Formula  Space group  Case  Functional  Remark  Result
ZrO2:Y (Pca2₁, 12.5% cation-site substitution, 3.12% of O sites vacant for charge balance)  -  coherent with the (111) plane of the polar phase at 0% biaxial strain, in its own most stable orientation, one SQS supercell (Zr28Y4O62)  r2SCAN+rVV10  -  Q_Bader(Y), mean 2.26 e; Q_Bader(Zr), mean 2.68 e; Q_Bader(O), mean -1.35 e
gaseous AsH2(SMe)  -  name: (methanethiolato)arsine  binary-encounter-Bethe (BEB) theory on G0W0 levels//ωB97X-D3(BJ)  not checked against measurements  electron ionization (EI) cross-section peak energy 61 eV
wurtzite ZnO(10-10), hydroxylated with 3.0 nm⁻² terminal OH, 3.0 nm⁻² bridging OH and 3.0 nm⁻² H2O  -  reaction O-H* + GaMe3 → O-GaMe2* + CH4 (first ligand exchange), in-plane supercell area 1.34 nm²  r2SCAN+rVV10  -  ZPE contribution to the surface reaction barrier Ea, referenced to the adsorbed reactant -0.10 eV; zero-point vibrational contribution to the energy of the activated complex, relative to the separated reactants -0.04 eV; ZPE(adsorbed state before reaction) − ZPE(separated reactants) 0.06 eV; zero-point vibrational energy (ZPVE) correction to the reaction energy between separated reactants and separated products 0.01 eV
O vacancy with added NH near the interface of SiO2 on the polar faces of 4H-SiC  -  depth 0.9 Å in a-SiO2 from interface 1, on Si-face 4H-SiC (0001)  hybrid DFT (HSE06)  one site in one model  net spin polarization N↑ − N↓ in charge state 0 0.00 μB
rhombohedral InGaZnO4 (R3m) with La substituting for 11.1% of the In (1.4×10²¹ dopants per cm³)  -  host crystal with unmixed Ga and Zn layers at its undoped r2SCAN lattice constants, regularly spaced neutral dopants, without spin-orbit effects  LAK on r2SCAN geometries  not checked against measurements  no. of free carriers per dopant (host conduction or valence band) 0.00
amorphous Ga-Zn oxide (Ga:Zn = 5:1)  -  O atom (bonded to 3 Ga; to 2 Ga and 1 Zn without the defect; 2.55 Å from the defect) at interstitial H (charge -1; as H on metal; nearest metals Ga at 1.6 Å, Ga at 2.1 Å, Ga at 2.5 Å, Ga at 3.0 Å and Ga at 3.7 Å)  LAK on r2SCAN geometries  such values missed their lab check; a learned potential made the glass; usually not the lowest form at this charge; includes a lasting rearrangement of the glass  ¹⁷O NMR quadrupolar coupling parameter C_Q 3.29 MHz
4H-silicon carbide  -  O interstitial defect complexed with a vacant Si site, h configuration on the Si sublattice, M(q = +1) = 1 μ_B, M(q = 0) = 0 μ_B  DD-r2SCAN + one-dimensional multiphonon theory with HSE06 coupling  the same atoms are lower as another defect; the spin is unsure; may be a broken-symmetry spin state; the carrier changes its orbital on the way; such values missed their lab check badly, and real capture can be far faster  direct multiphonon-emission cross section for valence-band hole capture at 300 K, q = 0 5e-16 cm²
bare WC(0001), ending in W  -  ordered monolayer of the phosphonic acid C10H6F17O3P (R-PO(OH)2 → RPO3H* + ½ H2, R = 1H,1H,2H,2H-perfluorodecyl), coverage 2.28 molecules nm⁻², 1 per surface cell  rev-vdW-DF2  this kind of calculation missed its lab check; such tilts were far too large  off-normal tilt of the molecular chains 58 deg
gaseous SiMe2(NHMe)  -  name: dimethyl(methylamido)silicon  binary-encounter-Bethe (BEB) theory on Hartree-Fock orbitals with an ωB97M-V threshold  this method missed its lab check  maximum of the total ionization cross section σ_ion(E) for electron collisions 14.6 Å²
a shorted capacitor of polar (Pca21) Hf0.5Zr0.5O2 (001) between O-ended RuO2(100) electrodes  -  8 cation planes thick, ordered alloy, rutile RuO2 strained to fit the film, abrupt single-domain model, polarization counted from cubic fluorite, with 1/2 O removed and 1/2 F added for each outermost cation at its top interface, polarized away from the top interface  PBEsol with a finer k-mesh on r2SCAN+rVV10 geometries  not checked against measurements; an energy is sensitive to spin; the reference film became distorted at an interface; includes any change in the interface's reconstruction  energy change from the stoichiometric interface (relative to O2 and F2 at 0 K, uncorrected) -1.57 eV per O replaced
Zn-for-Si substitution near the interface of a-SiO2 capping a-InGaZnO4 (model 2)  -  site in the amorphous SiO2 film, 1.6 Å off interface 2, CN = 4 (O)  HISS  one site in one model; includes a wider rearrangement of the stack; not converged with the cell's size; the same calculation in HSE06 missed its lab check  U_eff = E(q+1) + E(q−1) − 2E(q) at q = -1 -0.34 eV
hydrogen interstitial (H_i) in low-density amorphous InGaZnO4, density 5.24 g/cc  -  model 2 (168 atoms/cell)  HSE06 + transition-state theory with r2SCAN prefactors  a learned potential made the glass; the activation energy is too high, to judge by measurements  log10 defect diffusivity (cm²/s), 100 °C, EF at conduction band minimum, trapping at q = -1 -14.7; log10 defect diffusivity (cm²/s), 200 °C, EF at conduction band minimum, trapping at q = -1 -12.1; log10 defect diffusivity (cm²/s), 300 °C, EF at conduction band minimum, trapping at q = -1 -10.5; log10 defect diffusivity (cm²/s), 400 °C, EF at conduction band minimum, trapping at q = -1 -9.3
(-111)-oriented monoclinic ZrO2 after surface hydroxylation (4.5 × 10¹⁴ OH/cm² in bridging sites)  -  surface O atom (bonded to Zr, and to Hf of the adsorbate; 0.7 Å above the adsorbate-free surface's top heavy atom; one of 2 alike) beside the adsorbed product of the step O-H* + O-HfCl3* → (O)2HfCl2* + HCl (earlier: HfCl4 binds at O-H and loses Cl as HCl), coverage = 0.75/nm2  r2SCAN+rVV10  the product may have lower forms  O–Zr bond length 1.94 angstrom; d(O–Hf_ads) 1.99 angstrom
ditungsten carbide  P-31m  Ir diffusion via vacancies, substituting for W, as a complex with a vacant W site  DFT (r2SCAN)  -  q_Bader(Ir) at the transition state -0.45 e; local magnetic moment on Ir in the transition state 0 μB; relaxation volume at the saddle point -3.5 Å3; shortest Ir-C interatomic distance at the saddle point 2.12 angstrom; shortest Ir-W interatomic distance at the saddle point 2.66 angstrom
B1 tantalum carbide  -  N(i) diffusion, path: the lowest for long-range travel  DFT (PBEsol)  a rival form or path lies close; it may have changed its form; not checked against measurements  migration barrier Em (ε_biaxial = +2%, (001) plane) 1.278 eV
gallium arsenide  F-43m  (110) cleavage through a layer of interstitial H, hydrogen sheet of 4.4 atoms per nm², i.e. 1 per primitive 1×1 cell, uncharged cell, split between atomic planes separated by 2.00 Å, each half ending in gallium and arsenic  PBEsol on rescaled r2SCAN geometries  not checked against measurements; may be of another magnetic state; the guests' form in the crystal is probably only metastable  segregation energy per H atom from the bulk to the relaxed fracture surface (negative for an embrittler) -0.88 eV; relative change in relaxed W_sep vs. the pure crystal -45.3 %; relaxed work of separation W_sep (both surfaces combined) 0.756 J m-2